{"formula": "gas-phase reaction BiF3 + H2O → BiF2(OH) + HF", "xc": "ωB97M-V//PBE0-D3(BJ)", "remark": "not checked against measurements; the saddle lies below the separated products; the barrier from the reactants' complex may be much higher", "ΔH^‡ at 298 K for one step, referenced to isolated reactants [kJ mol⁻¹]": 5.5, "one-step Gibbs activation energy at 298 K and 1 bar with respect to the free reactants [kJ mol⁻¹]": 48, "one-step Gibbs activation energy at 500 K and 1 bar with respect to the free reactants [kJ mol⁻¹]": 78, "one-step Gibbs activation energy at 700 K and 1 bar with respect to the free reactants [kJ mol⁻¹]": 108}
{"formula": "Ti", "sg": "P6₃/mmc", "case": "carbon atoms inserted at random interstitial positions, c = 12.0/100 per lattice site", "xc": "PBEsol", "root-mean-square displacement of atoms from their ideal lattice positions [angstrom]": 0.06, "largest principal strain against the perfect crystal at equal volume (in any cell, uncertain by up to 2 points) [%]": 0.8, "average interstitial–Ti coordination number": 6}
{"formula": "InGaZnO4", "sg": "P2/m", "case": "Ag on Ga's site, with its cations ordered, in its lowest form at each charge", "xc": "DD-r²SCAN", "remark": "not checked against measurements", "defect relaxation volume in charge state -1 at EF = E_VBM [Å³]": 8.5, "defect relaxation volume in charge state -1 at EF = E_CBM [Å³]": 4.8}
{"formula": "w-AlN", "case": "As_Al defect, charge -1, spin 1/2, about Cs symmetry, nucleus: N with 3 Al at 1.82 to 1.83 Å, 2.49 Å from the atom with the most spin", "xc": "DD-PBE0 on HSE06 geometries", "remark": "this charge is never the stable one", "¹⁴N isotropic hyperfine coupling constant [MHz]": 56.4, "dipolar hyperfine coupling T of ¹⁴N (A∥ = A_iso + 2T) [MHz]": 9.94, "e²Qq/h (¹⁴N) [MHz]": 0.66, "spin density integrated over the atom's Voronoi cell [electrons]": 0.207}
{"formula": "Al₃Ti", "sg": "I4/mmm", "case": "diffusion of interstitial chlorine, fast-diffusion direction, parallel to the (001) plane", "xc": "RPBE + harmonic transition-state theory on rescaled r²SCAN geometries and vibrations", "remark": "not checked against measurements; most of the impurity would be trapped at vacancies, so a measured diffusivity would be lower", "log₁₀[D(100 °C)/(m² s⁻¹)]": -9.9, "log₁₀[D(400 °C)/(m² s⁻¹)]": -8.3, "log₁₀[D(800 °C)/(m² s⁻¹)]": -7.6, "effective activation energy of diffusivity, −kB d(ln D)/d(1/T), at 400 °C [eV]": 0.26, "log10 D0 (D0 in m²/s, T = 400 °C)": -6.4}
{"formula": "initially bare α-Al2O3(0001), after replacing 0.7 O per nm² by 2 Cl each", "case": "reaction O(surface) + Cl2(g) → 2 Cl(surface) + 1/2 O2(g), 1.37 nm² cell", "xc": "RPBE//r²SCAN+rVV10", "remark": "not checked against measurements", "integral reaction energy at this coverage, averaged from zero coverage [eV]": -1.45}
{"formula": "Ir–ring bond cleavage in adsorbed Ir(cyclo[CCHCHCHCH]) on Ir(211), giving Ir* and cyclo[CCHCHCHCH]*", "xc": "rev-vdW-DF2", "TS Ir···C distance (bond cleavage) [angstrom]": 2.53, "imaginary frequency of the transition state (magnitude, rigid slab) [1/cm]": 190, "net QTAIM charge on the adsorbate in the transition state [e]": -0.19, "ZPE difference between transition state and initial state [eV]": -0.01}
{"formula": "amorphous In-Ga-Zn-O (In:Ga:Zn = 1:2:1)", "case": "In atom (bonded to 5 O at 2.10 to 2.20 Å), defect-free, melt-quenched sample 1", "xc": "HSE06 on r²SCAN geometries", "remark": "such values missed their lab check, which had only other elements; a learned potential made the glass", "QCC C_Q for In-115 [MHz]": 246}